Tersoff (force field) predicts that 2H-SiC (space group P63mc) (started as wurtzite) has a relative energy vs. the Cm polymorph of -469.1 meV per atom.

MS2 gives ordered Si₀.₅Sn₀.₅ (space group Fm3̄m) (remark: doubtful: it includes the strain energy of another functional's geometry) a relative energy vs. the Cm polymorph of 29.44 meV per atom.

revTPSS predicts that MgZnO2 (space group P3m1) (remark: doubtful: it includes the strain energy of another functional's geometry) has a relative energy vs. the Cm polymorph of -1.24 meV per atom.

DFT (LDA) gives GaAl (space group Pm-3m) (remark: doubtful: it includes the strain energy of another functional's geometry) a relative energy vs. the Cm polymorph of 58.89 meV per atom.

DFT-PBE predicts that CuAu-type In₀.₅Ga₀.₅As has a relative energy vs. the Cm polymorph of -5.90 meV per atom.

PET-MAD-S 1.6 (machine-learned potential) predicts that CrB-type CuZr has a relative energy vs. the Cm polymorph of 6.95 meV per atom.

WC gives NaLaZr2O6 (space group Imm2) (remark: doubtful: it includes the strain energy of another functional's geometry) a relative energy vs. the Cm polymorph of -18.79 meV per atom.

DFT (LDA) predicts that 2H-Si₀.₅Ge₀.₅ (remark: doubtful: it includes the strain energy of another functional's geometry) has a relative energy vs. the Cm polymorph of 9.42 meV per atom.

PET-OMat-S (machine-learned potential) gives CdMnS₂ (space group R3m) (remark: not the ground state) a relative energy vs. the Cm polymorph of 12.94 meV per atom.

DFT-r2SCAN predicts that ordered Sn₀.₅Ge₀.₅ (space group P6₃mc) has a relative energy vs. the Cm polymorph of -46.53 meV per atom.

DFT-r2SCAN gives InAlN2 (space group I-42d) a relative energy vs. the Cm polymorph of -51.03 meV per atom.

DFT (LDA) predicts that GaAlAs2 (space group P3m1) has a relative energy vs. the Cm polymorph of 0.35 meV per atom.

rev-vdW-DF2 gives ordered In₀.₅Ga₀.₅Se (space group P4/ncc) a relative energy vs. the Cm polymorph of -4.98 meV per atom.

GFN1-xTB (tight binding) gives ordered InP₀.₅As₀.₅ (space group P4̄m2) a relative energy vs. the Cm polymorph of -2.55 meV per atom.

DFT-r2SCAN predicts that CuPt-ordered In₀.₅Ga₀.₅Sb (remark: doubtful: it includes the strain energy of another functional's geometry) has a relative energy vs. the Cm polymorph of -231.0 meV per atom.

DFT (LDA) gives Bi₂SeTe₂ (space group R3m) (remark: doubtful: it includes the strain energy of another functional's geometry) a relative energy vs. the Cm polymorph of -73.16 meV per atom.